DFT results

anatase TiO2 (space group I41/amd), Fe on Ti's site, net spin 5 μB at charge -1 and 4 μB at charge -2 by HSE06 => ΔQ (-1/-2) 0.96 amu^½ Å, maximum atomic displacement between charge states -1 and -2 0.07 Å
rutile SnO2 (space group P42/mnm), Tc on Sn's site, net spin 2 μB at charge +1 and 3 μB at charge 0 by DD-r²SCAN => ΔQ (+1/0) 1.34 amu^½ Å, maximum atomic displacement between charge states +1 and 0 0.10 Å
4H-SiC (space group P63mc), Cl on C's site next to vanadium (V, which isn't a vacancy) on Si's site, on the quasi-cubic site of C and the quasi-cubic site of Si, net spin 2 μB at charge +2 and 3 μB at charge +1 by HSE06 (remark: the spin is unsure) => ΔQ (+2/+1) 1.49 amu^½ Å, maximum atomic displacement between charge states +2 and +1 0.26 Å
sapphire (alumina), vanadium on the aluminum site, N↑ − N↓ equivalent to 0 μB at q = +2 and 1 μB at q = +1 by r²SCAN => ΔQ (+2/+1) 1.12 amu^½ Å, maximum atomic displacement between charge states +2 and +1 0.11 Å
cubic yttrium oxide (space group #206), zinc on the yttrium site, Y site type: 6 × O at mean 2.28 Å, spin polarization 3 μB at q = +2 and 2 μB at q = +1, metastable minimum used for q = +1 by HSE06 (remark: the same atoms are lower as another defect; the spin is unsure) => ΔQ (+2/+1) 4.19 amu^½ Å, maximum atomic displacement between charge states +2 and +1 0.37 Å
ordered Hf0.5Zr0.5O2 (space group #7), carbon on the oxygen site, O site, 2 Hf + 2 Zr neighbours at a mean 2.19 Å, net moment 1 μB at charge -1 and 0 μB at charge -2 by HSE06 (remark: one charge is never the lowest (negative U)) => ΔQ (-1/-2) 2.64 amu^½ Å, maximum atomic displacement between charge states -1 and -2 0.11 Å
interstitial H near the HfO2/InP(001) interface, the InP being In-terminated, 4.5 Å into the InP from interface 2, the lower cation-terminated (001) face of InP against HfO2, bonded to 1 H at charge +1, bonded to 1 In at charge -1 by HSE06 (remark: one site in one model; one charge is only metastable; the defect moves or rebonds away from this site; its depth differs with its charge; this method missed its lab check; includes rebonding) => ΔQ (+1/-1) 15.1 amu^½ Å
gallium nitride, cadmium on the gallium site adjacent to magnesium on the gallium site, N↑ − N↓ equivalent to 1 μB at q = -1 and 0 μB at q = -2 by HISS (remark: the pair isn't bound at some charges) => ΔQ (-1/-2) 1.85 amu^½ Å, maximum atomic displacement between charge states -1 and -2 0.12 Å
interstitial O atom in the vicinity of the a-Al2O3/a-InGaZnO4 interface, 0.9 Å from interface 2 in a-Al2O3, bonded to 2 O for q = +2 and to 3 Al for q = -2 by HSE06 (remark: one site in one model; the glass itself may hold the carrier; its depth differs with its charge; this method missed its lab check; includes rebonding) => ΔQ (+2/+1) 5.7 amu^½ Å
monoclinic hafnium oxide, titanium on the hafnium site adjacent to nitrogen in an interstitial position, spin magnetic moments of 0 and 1 μB in charge states +1 and 0, respectively, metastable in charge state 0 by DD-r²SCAN (remark: one charge is never the lowest (negative U)) => ΔQ (+1/0) 1.69 amu^½ Å, maximum atomic displacement between charge states +1 and 0 0.13 Å
diamond cubic Si (space group Fd-3m), Ge on Si's site next to N on Si's site, net spin 0 μB at charge +1 and 1 μB at charge 0 by HISS => ΔQ (+1/0) 4.30 amu^½ Å, maximum atomic displacement between charge states +1 and 0 0.48 Å
IGZO (space group #10), aluminum on the gallium site adjacent to fluorine in an interstitial position, no cation disorder, net spin moment per supercell 2 μB in charge state +1 and 1 μB in charge state 0 by HSE06 (remark: the same atoms are lower as another defect) => ΔQ (+1/0) 3.71 amu^½ Å, maximum atomic displacement between charge states +1 and 0 0.26 Å